Computed values

aqueous-phase [Co(C2H4O7P2)(H2O)3]− (octahedral, quintet, ligand bound by 1 alcohol O and 2 phosphoryl O, protonated at phosphoryl O; ligand, in any protonation state: 1-hydroxyethane-1,1-diphosphonate) was studied in B3LYP-D4/C-PCM with 12 explicit outer waters (remark: a ligand is largely a radical, so the oxidation state is only formal), where its mean bond length from Co to the ligand's alcohol O equals 2.081 Å, its mean bond length from Co to the ligand's phosphoryl O equals 2.122 Å, its mean bond length from Co to water equals 2.131 Å, its number of hydrogen bonds donated to the outer waters equals 6 and its number of hydrogen bonds accepted from the outer waters equals 11.